{"compound": "Ti8ON7", "space_group": "Fm-3m", "method": "r²SCAN", "shear modulus μ [GPa]": 186, "Young's modulus of elasticity [GPa]": 458}